First-principles data

With r²SCAN+rVV10, we obtain for Ga2Al4As6H in P1 a calculated minimum direct band gap of 0.79 eV.
With HSE, we obtain for Be4ThN4 in Cmmm, no. 65 a calculated minimum direct band gap of 2.50 eV and a calculated band gap with SOC of 2.34 eV.
With HSE, we obtain for Sn2SeS in R3m, no. 160 a calculated minimum direct band gap of 0.72 eV and a calculated band gap with SOC of 0.61 eV.
Calculations on Cs6Tl2YTe4F23 in P-1, no. 2 with HSE yield a calculated minimum direct band gap of 2.67 eV.
Calculations on Sc2Ge2S5 in P-3m1, no. 164 with HSE yield a calculated minimum direct band gap of 1.30 eV.
Measurements on La2W3O12 (C2/c) find a density of 6570 kg/m³. With HSE, we obtain for La2W3O12 in C2/c, no. 15 a calculated minimum direct band gap of 5.47 eV, a calculated band gap with SOC of 5.36 eV, a ρ_calc of 6.50 g/cm³ and a decomposition energy (negative if stable) of -19 meV per atom.
With HSE, we obtain for GaSiAsO6 in P312, no. 149 a calculated minimum direct band gap of 4.68 eV and a calculated band gap with SOC of 4.63 eV.
Calculations on TlGd9O14 in R3m, no. 160 with r²SCAN yield a calculated minimum direct band gap of 2.67 eV.